DFT results

Within r2SCAN, MgAlBO4 (space group Pnma) is found to have an IR intensity ratio I_max(770–1250 cm⁻¹)/I_total(full spectrum) of 16 %, an integrated intensity of the strongest infrared band in the 770–1250 cm⁻¹ region of 858 km/mol per formula unit and a ΣI_IR/V (770–1250 cm⁻¹) of 38.47 km/mol per Å³.
Within r2SCAN, orthorhombic MgSiN2 (space group Pna21) is found to have an IR intensity ratio I_max(770–1250 cm⁻¹)/I_total(full spectrum) of 13 %, an integrated intensity of the strongest infrared band in the 770–1250 cm⁻¹ region of 567 km/mol per formula unit and a ΣI_IR/V (770–1250 cm⁻¹) of 39.64 km/mol per Å³.
Si5O(PO4)6 (space group R-3) was studied in r2SCAN, where its IR intensity ratio I_max(770–1250 cm⁻¹)/I_total(full spectrum) equals 14 %, its integrated intensity of the strongest infrared band in the 770–1250 cm⁻¹ region equals 4381 km/mol per formula unit and its ΣI_IR/V (770–1250 cm⁻¹) equals 44.12 km/mol per Å³.